| Crystal | Space group | Case | Theory | Remark | Engineering shear strain γ_m corresponding to the stress maximum [%] |
|---|---|---|---|---|---|
| VSi2 | P6222, No. 180 | C40 structure, (11-21)[-12-1-3] shear, all other stress components relaxed | r²SCAN | not checked against measurements | 21 |